Hf₂Al₂Si₂C₅ in R3m, Si_Al[0] (3-fold site), supercell size: 44 atoms by DFT (r2SCAN) → average displacement of first-nearest-neighbor atoms away from the defect site -0.086 Å, greatest distance moved by any host atom 0.103 Å
Cs₂AsBr₅ in I4mm, V_Br[0] (site 1 of 2), supercell size: 32 atoms by DFT (r2SCAN) → average displacement of first-nearest-neighbor atoms away from the defect site 0.008 Å, greatest distance moved by any host atom 0.094 Å
In7As3Sb4 in Cm, neutral In vacancy (site 4 of 7), 42-atom cell by DFT (r2SCAN) → average displacement of first-nearest-neighbor atoms away from the defect site -0.460 Å, greatest distance moved by any host atom 0.480 Å
MgRh₄NiIn₂ in P4/mmm, Ni_Mg[0], supercell size: 32 atoms by DFT (r2SCAN) → average displacement of first-nearest-neighbor atoms away from the defect site -0.052 Å, greatest distance moved by any host atom 0.052 Å
BaMnRhP2 in I-4m2, neutral Ba vacancy, 25-atom cell by DFT (PBEsol) → average displacement of first-nearest-neighbor atoms away from the defect site -0.025 Å, greatest distance moved by any host atom 0.163 Å
ZrNbSi₂As₂ in P4mm, V_Nb[0], supercell size: 24 atoms by DFT (r2SCAN) → average displacement of first-nearest-neighbor atoms away from the defect site -0.007 Å, greatest distance moved by any host atom 0.240 Å
CoCu₄Al₂ in I4mm, Cu_Al[0] (site 1 of 2), supercell size: 35 atoms by DFT (r2SCAN) → average displacement of first-nearest-neighbor atoms away from the defect site -0.044 Å, greatest distance moved by any host atom 0.094 Å
WMoGe₂Si₂ in P4/mmm, V_Mo[0], supercell size: 24 atoms by DFT (r2SCAN) → average displacement of first-nearest-neighbor atoms away from the defect site -0.028 Å, greatest distance moved by any host atom 0.064 Å
SrAg2Al5 in Immm, neutral Al vacancy (2-fold site), 32-atom cell by DFT (r2SCAN) → average displacement of first-nearest-neighbor atoms away from the defect site -0.181 Å, greatest distance moved by any host atom 0.181 Å
Zr₂Mo₃Si₄ in P2₁/c, V_Si[0] (next to 5 Mo, 1 Si and 3 Zr), supercell size: 36 atoms by DFT (r2SCAN) → average displacement of first-nearest-neighbor atoms away from the defect site -0.022 Å, greatest distance moved by any host atom 0.122 Å
Zr₂Ti₂VN₅ in I4mm, v_N[0] (next to 2 Ti and 4 Zr), supercell size: 50 atoms by DFT (r2SCAN) → average displacement of first-nearest-neighbor atoms away from the defect site 0.038 Å, greatest distance moved by any host atom 0.251 Å
MnCoAl₂ in Fm3̄m, V_Co[0], supercell size: 32 atoms by DFT (r2SCAN) → average displacement of first-nearest-neighbor atoms away from the defect site -0.004 Å, greatest distance moved by any host atom 0.033 Å